Calculated properties

Compound & Case & Method & Remark & ε(+3/+1) − E$_{VBM}$, In$_{0.5}$Ga$_{0.5}$As [eV] \\
\hline
near-interface V_As at the cation-terminated In$_{0.5}$Ga$_{0.5}$As(001)/Al$_{2}$O$_{3}$ interface & 1.9 Å into the In0.5Ga0.5As from interface 2, the lower cation-terminated (001) face of In0.5Ga0.5As against Al2O3, at a site bonded to 2 Ga + 2 In & HISS & one site in one model; includes a wider rearrangement of the stack; the defect moves or rebonds away from this site; the same calculation in HSE06 missed its lab check & 0.24 \\